At the r2SCAN+rVV10 level, a free-standing HfO2 slab (parent phase: antipolar orthorhombic Pbca, orientation: (100), cation layers: 6) (Miller indices based on a 10.0 × 5.2 × 5.0 Å unit cell, each surface carrying 2 extra O in peroxide form per 26 Å² cell) (remark: not checked against measurements; rough) shows an energy of a triplet state above the singlet of 3.3 eV.